First-principles data

1. amorphous Ga-Zn oxide (Ga:Zn = 1:5), Zn atom (bonded to 3 O and 1 H; to 4 O without the defect; 1.73 Å from the defect) at an O vacancy holding two H (charge +2; as one H on metal and a hydroxyl; the missing O was bonded to 1 Ga and 3 Zn; nearest metals Ga at 1.7 Å, Zn at 2.1 Å, Zn at 2.1 Å, Zn at 2.3 Å and Zn at 3.4 Å): r2SCAN meta-GGA (remark: not checked against measurements; a learned potential made the glass; without the cell's charged background, about 0.2 eV higher per unit of positive charge; with the core hole its sign may differ) initial-state Zn 1s binding-energy shift (relative to its element's mean in the defect-free film) 0.62 eV, initial-state Zn 1s binding-energy shift (relative to the same atom without the defect) 0.74 eV
2. diamond-cubic Ge in Fd-3m, I on Ge's site, charge +1, no free-carrier scattering, 1e20 defects/cm³: PBEsol (partly with r2SCAN force constants) + T-matrix and Boltzmann transport (remark: the same calculation in r2SCAN missed its lab check on dopants that give free carriers; rough, as its electronic state depends on the k-points; the host's gap nearly or wholly closes in this functional; the force constants are rough) reduction of the lattice thermal conductivity at 300 K 55 %, added thermal resistivity at 300 K 24 m K/kW
3. ZnO (zinc monoxide), Zn-site Al adjacent to Zn-site Mg, charge +1, Cs symmetry, local vibrational mode: the 2nd highest of 9: PBEsol at r2SCAN's lattice (remark: its lab check passed, but had no case like this) harmonic wavenumber 669 cm-1
4. Cl-substituted a-HfO2 that started with 6.7 OH per nm², with 6.7 Cl per nm² replacing OH, recoil ejection of HfCl from the surface, kick along the outward normal to the group HfCl as a whole with ligands that it shared with its neighbours, which has 3 Hf-O, 3 Hf-Cl and 1 Cl-Hf bonds to the surface and whose Hf lies 3.66 Å below the highest atom, 1.19 nm² cell at 0 K: r2SCAN molecular dynamics (remark: not checked against measurements; a learned potential made the glass) outward kinetic energy left to the HfCl4 once it has escaped (estimated after a recoil of 15.86 eV) 1.56 eV, outward kinetic energy left to the HfCl4 once it has escaped (estimated after a recoil of 16.85 eV) 3.34 eV, outward kinetic energy left to the HfCl4 once it has escaped (estimated after a recoil of 26.98 eV) 10.66 eV
5. a shorted capacitor of polar (Pca21) Hf0.5Zr0.5O2 (001) between Ti-ended TiN(111) electrodes, 8 cation planes thick, ordered alloy, rock-salt TiN strained to fit the film, single domain, polarization counted from cubic fluorite, with Sn in place of all the outermost cations at its top interface, at the top electrode: r2SCAN+rVV10 (remark: this method missed its lab check; an interface reacted; includes any change in the interface's bonding) change in the electron barrier on polarization switching (pointing away from the electrode minus toward it) 0.82 eV, effective screening length 0.084 Å
6. GaAs(110), with one OH on each top Ga and one H on each top As, band of the O-H stretch of OH bonded to Ga (4 modes per cell) at the reacting site before the step O-H* + SiMe3(NMe2) → O-SiMe3* + HNMe2, 1.4 nm² cell: r2SCAN+rVV10 harmonic wavenumber (intensity-weighted mean) 3778 cm-1, anharmonic wavenumber (Morse estimate) 3591 cm-1, harmonic wavenumber with D in place of H 2750 cm-1
7. bare monoclinic ZrO2(001) substrate, ordered monolayer of the carboxylic acid C19H38O2 (R-COOH → RCOO* + H*, R = octadecyl, H* on a surface anion), 3.73 molecules per nm², 1 per cell: rev-vdW-DF2 (remark: this kind of calculation missed its lab check; such changes were mostly too negative; the surface may rebuild to a lower form; includes a rearrangement of the surface) change in work function on coating (the step in the vacuum level, with no band bending) -1.53 eV
8. amorphous mixed oxide of indium, gallium and zinc in the atomic proportions 2:3:1, O atom (bonded to 2 Ga and 1 Zn at 1.81 to 1.93 Å), defect-free, quenched sample 7: LAK on r2SCAN geometries (remark: such values missed their lab check; a learned potential made the glass) quadrupole coupling C_Q of ¹⁷O 4.25 MHz
9. bare cubic TaN(100), distorted, I atom (bonded to Si, and to Ta of the surface; one of 2 alike) of intact adsorbed SiH2I2, coverage 0.65 per nm²: RPBE ΔSCF on r2SCAN+rVV10 geometries (remark: not checked against measurements; the thin slab distorts; the surface is metastable, as it has a lower form; the slab is probably too thin, so it may be 0.4 eV off; at best metastable, as a reacted form is lower) core-level I 3d5/2 binding-energy shift (relative to I bonded to Si in gaseous SiH2I2, after adding the adsorbate-free surface's work function) -3.01 eV
10. amorphous TiO2, reaction Ti-O + HCl → Ti-Cl + H-O of one molecule with one Ti-O bond, at one 1.92 Å bond picked as typical, with the attacked Ti bonded to 6 O, and the leaving O to 3 Ti at angles of 102° and 160° to the bond: PBE0-D3(BJ) on r2SCAN+rVV10 geometries (remark: a learned potential made the glass) computed gap of the cell at Γ (before the molecule comes) 4.96 eV
11. amorphous mixed oxide of indium, gallium and zinc in the atomic proportions 10:1:1, O atom (of a hydroxyl; neighbours In at 2.08 Å (which has 3 O), In at 2.21 Å (6 O), In at 2.43 Å (5 O); H at 1.017 Å; 1.02 Å from the defect) at interstitial H (charge -1; as a hydroxyl; nearest metals In at 2.6 Å, In at 2.6 Å, In at 2.7 Å, In at 2.8 Å and In at 3.1 Å): LAK ΔSCF on r2SCAN geometries (remark: a learned potential made the glass; it may ionize in a larger cell; metals trap two of the electrons, and in HSE06 such forms are almost never as stable as charge +1; without the cell's charged background, about 0.2 eV higher per unit of positive charge) core-level O 1s binding-energy shift (relative to its element's mean in the defect-free film) 1.30 eV
12. Ni(dmap)2 adsorbed on Al-terminated Ni2Al3(10-11), dmap: 1-dimethylamino-2-propoxide: optB88-vdW//rev-vdW-DF2 (remark: the same calculation in rev-vdW-DF2 missed its lab check on binding energies) harmonic free energy of adsorption at 10 Pa (200 °C) -4.11 eV, harmonic free energy of adsorption at 10 Pa (300 °C) -3.81 eV, harmonic free energy of adsorption at 10 Pa (400 °C) -3.51 eV
13. N at an O vacancy near the interface of SiO2 with Si-strained Si0.75Ge0.25(001), 0.3 Å into the Si0.75Ge0.25 from interface 1: r2SCAN meta-GGA (remark: one site in one model; one charge is only metastable; the defect moves or rebonds away from this site; the same calculation in HSE06 missed its lab check) transition level above valence band of Si0.75Ge0.25 (+1/0) -0.06 eV, transition level above valence band of Si0.75Ge0.25 (+1/-1) -0.09 eV
14. HfZrO4 (hafnium zirconate) in Pc, no. 7, Hf-site W adjacent to H at an interstitial site, polar orthorhombic phase, Hf and Zr in alternate (001) planes, charge 0, spin 1/2, about C1 symmetry, nucleus: O with 1 W at 2.12 Å, 2 Zr at 2.16 to 2.30 Å and 1 Hf at 2.26 Å, 2.12 Å from the atom with the most spin: r2SCAN on HSE06 geometries (remark: the sign means little, as η is near 1) quadrupole coupling eQVzz/h of ¹⁷O -1.80 MHz
15. InN (indium mononitride), In-site C, charge +1, C relaxed off the site, no free-carrier scattering, averaged over directions: r2SCAN + T-matrix and Boltzmann transport (remark: this method missed its lab check on dopants that give free carriers; the defect's scattering is probably a little low; rough, as it's largely extrapolated to long waves) lattice thermal conductivity at 300 K (1e21 defects/cm³) 7.28 W/(m K)
16. MgO (magnesium monoxide), Mg-site B adjacent to Mg-site Na, charge +1, spin 1/2, about C1 symmetry, nucleus: Mg with 6 O at 2.05 to 2.15 Å, 2.15 Å from the atom with the most spin: r2SCAN on HSE06 geometries quadrupole coupling eQVzz/h of ²⁵Mg 3.33 MHz, net spin on the atom (in its Voronoi cell) -0.005 electrons
17. an As vacancy near the interface of Al2O3 on cation-terminated In0.5Ga0.5As(001), 7.9 Å into the In0.5Ga0.5As from interface 1, the upper cation-terminated (001) face of In0.5Ga0.5As against Al2O3: HISS (remark: one site in one model; one charge is only metastable; the defect moves or rebonds away from this site; the same calculation in HSE06 missed its lab check) transition level above valence band of In0.5Ga0.5As (-1/-3) 1.27 eV, transition level above valence band of In0.5Ga0.5As (-2/-3) 1.14 eV
18. Si (elemental silicon), substitutional Au atom adjacent to Fe at an interstitial site, charge -1, spin 2, about Cs symmetry, nucleus: Si with 4 Si at 2.34 to 2.41 Å and 1 Fe at 2.57 Å, 2.57 Å from the atom with the most spin: HSE06 hybrid DFT (remark: the ground state is unsure) net spin on the atom (in its Voronoi cell) 0.026 electrons, net s spin on the atom (in its PAW sphere) 0.003 electrons, net p spin on the atom (in its PAW sphere) 0.013 electrons, net d spin on the atom (in its PAW sphere) -0.001 electrons
19. C diffusion along the Σ3 (110) twist grain boundary in bcc Mo: DFT (PBEsol) (remark: the same calculation in r2SCAN missed its lab check) activation energy including any defect formation (along [1-12]) 1.91 eV, activation energy including any defect formation (along [1-1-1]) 2.11 eV, activation energy in the easiest direction minus the bulk's 0.57 eV, activation energy in the easiest direction minus the bulk's, plus the segregation energy -0.68 eV
20. P21/c HfO2 with 6.25% of the cations replaced by Mg and 12.5% by Nb, stress-free, one quasi-random Hf26Nb4Mg2O64 cell: HSE06 hybrid DFT mean static permittivity (at fixed strain) 18.6, lowest principal static permittivity (at fixed strain) 15.5, middle principal static permittivity (at fixed strain) 19.2, highest principal static permittivity (at fixed strain) 21.1
21. dissociation of Ni(CH3N(CH2)CH2CH2N(CH3)CH3)Cl2* into NiCl2* and CH3N(CH2)CH2CH2N(CH3)CH3* on Al/Ni-terminated NiAl(110): rev-vdW-DF2 Ni-N distance in the transition state (breaking bond) 3.82 Å, net Bader charge on the adsorbate in the transition state -1.44 e, zero-point correction to the forward barrier -0.01 eV
22. F-terminated amorphous Al2O3 (7.2 F nm⁻²), Pt atom (bonded to 8 C) of intact adsorbed Pt(MeCp)Me3, coverage 0.90 per nm²: HSE06 ΔSCF on r2SCAN+rVV10 geometries (remark: its lab check passed, but had no case like this; one small patch, and a learned potential made the glass; the surface is metastable, as it has a lower form; its calibration, in a metal, may not carry over; less sure for a transition metal in a compound) core-level Pt 4f7/2 binding energy (from the vacuum level of the adsorbate-free surface, calibrated to one measured line) 79.82 eV
23. amorphous In-Zn-O with In:Zn = 1:5, O atom (bonded to 4 Zn; 3.05 Å from the defect) at an O vacancy (charge 0; the missing O was bonded to 4 Zn; nearest metals Zn at 1.6 Å, Zn at 1.8 Å, Zn at 1.8 Å, Zn at 2.2 Å and Zn at 2.7 Å): LAK on r2SCAN geometries (remark: such values missed their lab check; a learned potential made the glass; it may ionize in a larger cell; the sign means little, as η is near 1) quadrupole coupling C_Q of ¹⁷O 2.41 MHz
24. aqueous [V(NH3)(OH)(H2O)4]²⁺, octahedral, triplet: B3LYP-D4/C-PCM with no outer waters bond length from V to ammonia 2.121 Å, bond length from V to hydroxide 1.823 Å, shortest bond length from V to water 2.087 Å, longest bond length from V to water 2.125 Å
25. the aqueous conversion of [Ti(HPO4)2(OH)2(H2O)]²⁻ (distorted octahedral, singlet, ligand bound by 3 phosphoryl O, protonated at phosphoryl O ×2) to [Ti(HPO4)2(OH)2]²⁻ (trigonal bipyramidal, singlet, ligand bound by 3 phosphoryl O, protonated at phosphoryl O ×2), balanced by liquid water; ligand, in any protonation state: phosphate: ωB97M-V/SMD//B3LYP-D4 with no outer waters (remark: not checked against measurements) standard Gibbs energy change at 25 °C -1.4 kJ/mol
26. Al2O3/4H-SiC(0001) interface, Al atom (bonded to 2 O at 1.74 to 1.78 Å and 1 C at 1.90 Å; 2.9 Å from the defect's centre; 0.4 Å into the amorphous Al2O3 from the interface at the C face (000-1) of 4H-SiC) at an O vacancy (charge +2; 1.8 Å into the amorphous Al2O3 from the interface at the C face (000-1) of 4H-SiC) in a stack: HSE06 ΔSCF (remark: atoms' shifts narrowly missed their lab check; one small model of the interface; includes a wider rearrangement of the stack; atoms move off their sites; the frozen core made Al's shifts 12% off in test molecules) core-level Al 2p binding-energy shift (relative to the mean line inside the amorphous Al2O3 without the defect) 0.20 eV
27. originally adsorbate-free (111) facet of bixbyite Y2O3 after an uptake of 4.6 HBr per nm², 1.94 nm² cell: r2SCAN+rVV10 (remark: a rebuilt layer, which a real surface needn't reach) number of broken back bonds in the cell 4
28. polar orthorhombic (Pca21) HfO2 with Ce on 12.5% of the cation sites, (001) film at +2% biaxial strain, one quasi-random Hf28Ce4O64 cell, uniform polarization reversal with the polar and spacer layers swapping roles: DFT (PBEsol) (remark: the same calculation in r2SCAN+rVV10 missed its lab check; real films switch at far lower fields) intrinsic coercive field from the path's steepest slope (forward) 21.4 MV/cm, intrinsic coercive field from the path's steepest slope (backward) 21.8 MV/cm
29. elementary step (CH3)2NNH2* ⟶ CH3N(CH2)NH2* + H* on a Ru(0001) surface precovered with 2,3-dimethylbutadiene at 1.3 nm⁻², 1.59 nm² cell, dmbd: 2,3-dimethylbutadiene: rev-vdW-DF2 (remark: this method missed its lab check on clean surfaces' barriers; any barrier to entering the layer is left out) energy of the transition state relative to the gas-phase reactant -0.85 eV
30. bixbyite diindium trioxide, N at an interstitial site, net spin 0 μB at charge +3 and 1 μB at charge +2: r2SCAN meta-GGA (remark: a lower electronic state was found; one vibration describes it poorly; such values missed their lab check) Huang Rhys factor (charge +3, from the geometry of charge +2) 29, effective phonon energy (charge +3, along the +3/+2 configuration coordinate) 34 meV, effective phonon energy (charge +2, along the +3/+2 configuration coordinate) 43 meV
31. Pd(C2H8N2)(OH)(H2O)⁺ (aq), square planar, singlet, ligand bound by 2 amine N; ligand, in any protonation state: ethylenediamine: B3LYP-D4/C-PCM with no outer waters highest harmonic wavenumber 3800 cm-1
32. molecular N2 interstitial defect in amorphous InZnO (In/Zn = 1/2): HSE06 hybrid DFT (remark: a learned potential made the glass; not checked against measurements; a lower hop is often missed; one hop doesn't show how mobile it is) standard deviation over sites beside voids of the lowest single-hop barrier (charge 0, N2 moves to another place) 0.74 eV